r2SCAN gives the (N(P)–O(P)) defect complex in InP (indium phosphide) (charge +1, Cs symmetry, local vibrational mode: the 5th highest of 6, shared by the defect's N and O) (remark: the structure may be metastable in r2SCAN) a harmonic ¹⁴N → ¹⁵N isotope shift for the defect N atom of -7.7 cm⁻¹ and a change in harmonic vibrational frequency upon ¹⁸O labeling of the ¹⁶O atom of the defect of -17.7 cm⁻¹.

optB88-vdW//rev-vdW-DF2 gives Ir(EtCp)(CO)2 adsorbed on Ir(111) precovered with 7.4 O per nm² (1.61 nm² of surface per periodic cell) (remark: the same calculation in rev-vdW-DF2 missed its lab check on clean surfaces; an adsorbate's ring lies on the surface, and has nearly left its metal) an adsorption energy relative to that on the clean surface (positive = destabilized) of 1.67 eV.

rev-vdW-DF2 gives O atom adsorbed on Rh(211) at a CHC precoverage of 3.7 nm⁻² (1.07 nm² of surface per periodic cell) (remark: this method missed its lab check on clean surfaces) a formation energy referenced to gas-phase H2O and H2 of 0.43 eV and an adsorption energy relative to that on the clean surface (positive = destabilized) of 0.33 eV.

r2SCAN+rVV10 predicts that monolayer AlInS3 in the α-In2Se3 structure with atomic sequence S–Al–S–In–S from bottom to top (also polar but AbBaC-stacked, relaxed at its own lattice parameter, the polar form meaning the one with its fourfold metal underneath) (remark: not checked against measurements) has a relative energy with respect to the polar structure of -5.45 meV per 5-atom cell.